compound & case & theory & remark & C 1s core-level shift with respect to the carbon interstitial in the +4 charge state [eV] \\
\hline
monoclinic hafnium oxide & carbon-titanium pair (C_{O}–Ti_{Hf}), charge +2, on the O site with 3 Hf at 2.04 to 2.14 Å, atom: C with 2 O at 1.48 to 1.50 Å, 1 Ti at 1.98 Å and 2 Hf at 2.40 to 2.76 Å, part of the defect & PBEsol ΔSCF on r2SCAN geometries & such values missed their lab check & -5.82 \\